compound; space group; system; functional; result
InAlAsSb; R3m, No. 160; -; r²SCAN; volume 28.9 Å³ per atom
Y4NbV3Si4; I-42m; -; GGA-PBEsol; "spin polarization near EF 4.76 %; largest local magnetic moment (spin contribution) 0.187 μB"
WMoSiGe3; Cm, No. 8; -; HSEsol; theoretical band gap 0.00 eV
MoPt3; Pmmm; -; GGA-PBEsol; volume 14.9 Å³ per atom
CaZnBr2; R-3m, No. 166; -; WC; electron effective mass m* 0.82 m_e
SrCaPtAl; R3m; -; mBEEF; theoretical band gap 0.00 eV
In2Ga2PSb3; P3m1, No. 156; ε_[0001] = +1.6%, uniaxial; WC; theoretical band gap 0.00 eV
AgCu6Ge; P-6m2, No. 187; -; r²SCAN-L; electronic density of states near the Fermi level (within about 0.2 eV) 0.294 states/eV per atom
InGaAlP3; P3m1, No. 156; biaxial ε∥ = +1.5%, (0001) plane; r²SCAN; "a-axis lattice constant 4.020 angstrom; c 9.680 angstrom; density ρ 3.731 g cm⁻³; mean nearest-neighbor separation 2.399 angstrom; shortest center-to-vertex distance in the In coordination polyhedron 2.507 angstrom; longest center-to-vertex distance in the In coordination polyhedron 2.551 angstrom"
SnHgSeTe; Pmc21; -; SCAN+rVV10; electronic density of states near the Fermi level (within about 0.2 eV) 0.270 states/eV per atom
CaMnSn; P4/nmm, No. 129; -; GGA-PBEsol; largest local magnetic moment (spin contribution) 3.599 μB
MgHg5S3Se3; P3m1, No. 156; -; r²SCAN-L; volume 27.8 Å³ per atom